Simulation summary

- amorphous As2Se3, reaction Se-Se + H2 → Se-H + H-Se of one molecule with one Se-Se bond, at one 2.37 Å bond picked for a low product, with the attacked Se bonded to 1 Se and 1 As, and the leaving Se to 1 Se and 1 As at an angle of 97° to the bond, at the transition state: r2SCAN+rVV10 (remark: a learned potential made the glass; other bonds change too) Bader charge of the attacked Se -0.07 e, Bader charge of the leaving Se -0.31 e, Bader charge of the molecule's attacking H -0.13 e, Bader charge of the transferred H 0.11 e
- amorphous phase of GeSe2, reaction Se-Se + HCl → Se-Cl + H-Se of one molecule with one Se-Se bond, at one 2.34 Å bond picked for a low transition state and for a low product, with the attacked Se bonded to 1 Se and 1 Ge, and the leaving Se to 1 Se and 1 Ge at an angle of 101° to the bond, in the product: r2SCAN+rVV10 (remark: a learned potential made the glass; the attacked bond doesn't fully break) Bader charge of the attacked Se 0.01 e, Bader charge of the leaving Se -0.12 e, Bader charge of the molecule's Cl -0.44 e, Bader charge of the transferred H -0.02 e